| Crystal | Space group | System | Method | Remark | Substitution energy [eV] |
|---|---|---|---|---|---|
| Ruddlesden–Popper Sr$_{3}$Ti$_{2}$O$_{7}$ | #139 | point defect Mo$_{Sr}$ (12-fold site), site fraction 1/12 | HSE06 hybrid DFT | doubtful: it includes the strain energy of another functional's geometry | 6.92 |
| Zn$_{7}$S$_{4}$Se$_{3}$ | #146 | point defect Cl$_{Se}$, site fraction 1/6 | AM05 | doubtful: it includes the strain energy of another functional's geometry | 1.55 |
| LaCuS2 | P21/c | Sb substituting for S (3-fold site), 1 in 16 | r2SCAN+SOC | doubtful: it includes the strain energy of another functional's geometry | 2.76 |
| rutile GeO2 | P42/mnm | V substituting for Ge, 1 in 8 | r2SCAN meta-GGA | doubtful | -2.40 |